Crystal & Space group & Functional & Remark & Mixing enthalpy with respect to Cm AuTe2Cl and Cm AuTe2Br [meV/atom] \\
\hline
Au3Te6Br2Cl & P1 & MACE-MPA-0 (machine-learned potential) & doubtful: it includes the strain energy of another functional's geometry & 0.342 \\